| Formula | Space group | Case | Functional | Remark | Result |
|---|---|---|---|---|---|
| gaseous NbF5(NMe3) | - | name: pentafluoro(trimethylamine)niobium | G0W0@ωB97X-D3(BJ)//ωB97X-D3(BJ) | not checked against measurements | ionisation energy of occupied level 7, counted from the highest, degenerate levels grouped 15.0 eV; ionisation energy of occupied level 8, counted from the highest, degenerate levels grouped 15.1 eV; ionisation energy of occupied level 9, counted from the highest, degenerate levels grouped 15.4 eV; ionisation energy of occupied level 10, counted from the highest, degenerate levels grouped 15.9 eV; ionisation energy of occupied level 11, counted from the highest, degenerate levels grouped 16.3 eV; ionisation energy of occupied level 12, counted from the highest, degenerate levels grouped 16.6 eV |
| AbA/CaC/AcA/CbC/BcB-stacked 5-layer MoS₂ | - | bottom-up stacking notation, uppercase anions | optB86b-vdW | not checked against measurements; this method probably binds layers somewhat too strongly | binding energy per pair of adjacent layers 25.28 meV/Å^2 |
| cleavage of Si₃H₈* into SiH₃SiHSiH₃* + H* on a TaSi₂(10-12) slab terminated by Si and pre-covered by 7.9 CH₃ per nm² | - | surface cell area 1.53 nm² | r²SCAN+rVV10//rev-vdW-DF2 | not checked against measurements; the surface itself rearranges; the layer rearranges into a lower form than its reference; an adsorbed state may be short-lived; it may split as it lands; the layer rearranges into a higher form than its reference, and a lower one may exist; the layer has a lower arrangement that the search missed | energy of reaction with all species adsorbed separately -0.62 eV |
| clean Co(0001) | - | ordered monolayer of the carboxylic acid C12H25NO2 (R-COOH → RCOO* + ½ H2, R = 11-aminoundecyl), packing density 5.44 molecules/nm², 2 per supercell | rev-vdW-DF2 | - | tail gauche bond count 0 per cell; average number of bonds to the surface 2 per molecule; average adsorbate–substrate bond length d(O–Co) 1.99 Å |
| Zn₄SeS₃ | P-43m, No. 215 | Sn at the Se position, chemically ordered alloy | r²SCAN with HSE06 band edges | such peaks were too low in GaN | PL peak position for radiative electron capture by the +1 charge state 1.17 eV |
| amorphous oxide with a metal composition of In:Ga:Zn = 5:1:3 | - | O atom (bonded to 4 In and 1 Zn at 2.14 to 2.51 Å), defect-free, melt-quenched sample 6 | HSE06 on r²SCAN geometries | such values missed their lab check; a learned potential made the glass | oxygen-17 quadrupolar coupling C_Q 3.32 MHz |
| reaction Ru(acac)3(g) + 1/2 H2(g) → Ru(s) + Hacac(g) + 2 CH2CO(g) + 5/2 C2H4(g) + CO2(g) | - | Hacac: acetylacetone (enol), acac: acetylacetonate | optB88-vdW//rev-vdW-DF2 | this method missed its lab check, putting depositions too far uphill | reaction energy (electronic) 4.03 eV; Gibbs free energy change at 200 °C for gaseous reactants and products each at 1 bar -0.38 eV; Gibbs free energy change at 300 °C for gaseous reactants and products each at 1 bar -1.22 eV; Gibbs free energy change at 400 °C for gaseous reactants and products each at 1 bar -2.04 eV |
| amorphous In-Ga oxide (In:Ga = 1:1) | - | hydroxyl's O at an O vacancy holding two H (charge +2) | LAK ΔSCF on r²SCAN geometries | a learned potential made the glass; without the cell's charged background, about 0.2 eV higher per unit of positive charge; some sites aren't minima in HSE06 | mean shift in O 1s core-electron binding energy (ΔCEBE) across 8 sites, measured from the oxygen average in the defect-free film 1.62 eV; ΔBE(O 1s) relative to the O mean in the defect-free film (min of 8 sites) 1.32 eV; highest of 8 site-resolved oxygen 1s binding-energy shifts, with the oxygen mean in the defect-free film taken as zero 1.80 eV |
| amorphous indium-zinc oxide (2:1 In:Zn) | - | O atom (bonded to 3 In and 1 Zn; 3.51 Å from the defect) at interstitial H (charge +1; as a hydroxyl; nearest metals Zn at 2.4 Å, In at 2.5 Å, Zn at 2.5 Å, In at 2.9 Å and Zn at 3.1 Å) | LAK on r²SCAN geometries | such values missed their lab check; a learned potential made the glass; the sign means little, as η is near 1 | oxygen-17 quadrupolar coupling C_Q 2.21 MHz |
| amorphous indium-gallium oxide (3:1 In:Ga) | - | O atom (bonded to 3 In and 1 Ga; 3.71 Å from the defect) at interstitial H (charge -1; as a hydroxyl; nearest metals In at 2.6 Å, In at 2.6 Å, In at 3.0 Å, In at 3.0 Å and Ga at 3.2 Å) | LAK on r²SCAN geometries | such values missed their lab check; a learned potential made the glass; it may ionize in a larger cell; metals trap two of the electrons, and in HSE06 such forms are almost never as stable as charge +1; includes a lasting rearrangement of the glass | oxygen-17 quadrupolar coupling C_Q 1.37 MHz |
| reaction HfH(cyclo[CCHCHCHCH])Cp(NH)* → HfH(cyclo[CCHCHCHCH])(NH)* + (Cp)* on Hf/N-terminated HfN(100) | - | - | rev-vdW-DF2 | this method puts whole depositions too far uphill | energy of reaction with all species adsorbed separately 0.08 eV |
| clean W(110) | - | band of the symmetric W-O stretch of O bonded to Mo and three W (one mode per cell) at the reacting site after the step MoO2Cl* → MoO2* + Cl* (earlier: MoO2Cl2 dissociates at its bond to Cl), cell area 1.1 nm² | r²SCAN+rVV10 | not checked against measurements; other bonds also changed, which the equation doesn't show; the product may have lower forms | I_IR per cell (E ⊥ surface) 1.4 km/mol |